Calculated properties

formula	space group	system	theory	result
ordered Hf0.75Zr0.25S1.25Se0.75	Cm	ε_biax = +1% in the (100) plane	r²SCAN+D3(BJ)-ATM	orientationally averaged effective hole mass (harmonic average) 0.317 m_e; strain-induced change in total energy 2.345 meV/atom; mean biaxial stress (tension positive) 1.549 GPa
Pb3Ti2SnO9	Cm	-	DFT-PBE	orientationally averaged effective hole mass (harmonic average) 0.676 m_e